DFT results

r2SCAN meta-GGA run on KBi₂CuS₄ (space group No. 36), (130) face, top layer Cu, then K, from the bulk band edges finished: ionization potential = 4.27 eV
r2SCAN meta-GGA run on Er3CuSiS7 (space group P63), (11-20) surface, ending in Er over ErS, from the bulk band edges (remark: 4f levels left out) finished: ionization potential = 4.62 eV
HSE06 hybrid DFT run on La2Ti3O9 (space group C2/m), (31-3) surface, ending in half a plane of O over La2Ti3O3, from the bulk band edges finished: ionization potential = 7.48 eV
HSE06 hybrid DFT run on Bi₄Ge₃O₁₂ (space group No. 220), (110) face, top layer O, then half a plane of Bi, O and Ge, from the bulk band edges finished: ionization potential = 7.34 eV
HSE06 hybrid DFT run on chalcopyrite ZnGeN₂, (101) face, top layer half a plane of N, then Zn, from the bulk band edges finished: ionization potential = 6.58 eV
r2SCAN+rVV10 run on MgPSe₂S (space group No. 12), (001) face, top layer 2 Se, then S, from the bulk band edges finished: ionization potential = 6.34 eV
r2SCAN meta-GGA run on Ba₃SrMo₄O₁₆ (space group No. 1), (001) face, top layer Ba, then O, from the bulk band edges finished: ionization potential = 5.81 eV
r2SCAN meta-GGA run on TiSn₂O₆ (space group No. 136), (110) face, top layer 3 O, then Ti₂Sn₄O₆, from the bulk band edges finished: ionization potential = 7.87 eV
HSE06 hybrid DFT run on Ta₂NbO₇F (space group No. 65), (110) face, top layer half a plane of F, then O, from the bulk band edges finished: ionization potential = 8.60 eV
HSE06 hybrid DFT run on Sr3CaIrO6 (space group R-3c), (02-21) surface, ending in O (out of SrCaO2) over O, Sr, Ir, Sr and O, from the bulk band edges finished: ionization potential = 4.75 eV
HSE06 hybrid DFT run on Mg₄VO₅ (space group No. 87), (110) face, top layer MgO, then MgO and VO, from the bulk band edges finished: ionization potential = 3.23 eV
r2SCAN meta-GGA run on Cd₂OS (space group No. 122), (001) face, top layer half a plane of Cd, then OS, from the bulk band edges finished: ionization potential = 5.67 eV
r2SCAN+rVV10 run on AgIn₃As₂S₂ (space group No. 115), (112) face, top layer S (out of AsS), then In, As (out of AsS) and AgIn, from the bulk band edges finished: ionization potential = 5.70 eV
r2SCAN meta-GGA run on BaYF₅ (space group No. 15), (110) face, top layer F, then Ba, from the bulk band edges finished: ionization potential = 7.83 eV
r2SCAN+rVV10 run on C₁₁H₁₀Cl₂CuIN₂S₂ (space group No. 2), (1-10) face, top layer H, then HI, from the bulk band edges finished: ionization potential = 4.32 eV
r2SCAN+U run on Ba₂TaMoO₆ (space group No. 225), (110) face, top layer 2 O, then Ba₂TaMoO₂, from the bulk band edges finished: ionization potential = 4.82 eV
HSE06 hybrid DFT run on Ca11InSb9 (space group Iba2), (100) surface, ending in 2 Ca over Sb, from the bulk band edges finished: ionization potential = 3.85 eV
r2SCAN meta-GGA run on Sr₃Ta₂O₈ (space group No. 15), (001) face, top layer half a plane of Sr, then O, O, Ta, O, O, Sr, O, O, Ta, O, O, 2 Sr and O, from the bulk band edges finished: ionization potential = 6.13 eV
HSE06 hybrid DFT run on C₁₂H₁₀N₂O₄SZn (space group No. 15), (001) face, top layer O, then O and ZnS, from the bulk band edges finished: ionization potential = 7.95 eV
HSE06 hybrid DFT run on C₁₄H₁₂Br₂N₂Pb (space group No. 15), (20-1) face, top layer Br (out of HBr), then H, H, H (out of HBr), PbC₁₄N₂H₆, HBr, H, H, H, H, HBr and PbC₁₄N₂H₆, from the bulk band edges finished: ionization potential = 6.74 eV
r2SCAN meta-GGA run on Ca₃Al₂TiO₈ (space group No. 4), (10-1) face, top layer CaAl, then O, from the bulk band edges finished: ionization potential = 5.27 eV
r2SCAN+U run on high-temperature tetragonal La₂NiO₄, (001) face, top layer O, then La, from the bulk band edges finished: ionization potential = 3.94 eV
r2SCAN+rVV10 run on Ga₄Sb₃As (space group No. 215), (210) face, top layer Ga, then 2 Sb, from the bulk band edges finished: ionization potential = 4.54 eV
r2SCAN meta-GGA run on Tb₃Cu₃Sb₄ (space group No. 220), (211) face, top layer Sb, then Tb, from the bulk band edges (remark: 4f levels left out) finished: ionization potential = 4.20 eV
HSE06 hybrid DFT run on Sr3ZnO4 (space group Cmmm), (221) surface, ending in O over 2 Sr, from the bulk band edges finished: ionization potential = 4.41 eV
HSE06 hybrid DFT run on Na₂Cr₂O₇ (space group No. 2), (011) face, top layer O, then O and 2 O, from the bulk band edges finished: ionization potential = 8.78 eV
HSE06 hybrid DFT run on Sr2NiMoO6 (space group I4/m), (101) surface, ending in half a plane of Ni over O, from the bulk band edges finished: ionization potential = 5.56 eV
r2SCAN meta-GGA run on BaGa₄O₇ (space group No. 176), (0001) face, top layer Ga, then 3 O, from the bulk band edges finished: ionization potential = 7.09 eV
r2SCAN meta-GGA run on Ag₂SO₃ (space group No. 14), (010) face, top layer Ag, then Ag and O, from the bulk band edges finished: ionization potential = 5.14 eV
r2SCAN+rVV10 run on La₄N₂Se₃ (space group No. 15), (110) face, top layer LaN, then Se, from the bulk band edges finished: ionization potential = 4.42 eV
r2SCAN+rVV10 run on BPS₄ (space group No. 23), (010) face, top layer 2 S, then BP, from the bulk band edges finished: ionization potential = 6.12 eV
HSE06 hybrid DFT run on cubic LaAlO3 (space group Pm-3m), (210) surface, ending in half a plane of LaO over AlO2, from the bulk band edges finished: ionization potential = 6.18 eV